Computed values

Crystal & Case & Method & Remark & Hf 4f7/2 BE shift from the substrate signal [eV] \\
\hline
fluorinated monoclinic HfO2(-111), with 18.3 F per nm² & surface Hf atom (bonded to 3 O and 3 F, and to N of the adsorbate; 2.2 Å below the adsorbate-free surface's top heavy atom) beside intact adsorbed aniline, coverage 0.76 per nm² & HSE06 ΔSCF on r2SCAN+rVV10 geometries & its lab check passed, but had no case like this; the surface is metastable, as it has a lower form; a bond of the surface opens; less sure, as electrons probably drifted into a level that the hole pulls down; less sure for a transition metal in a compound & 0.66 \\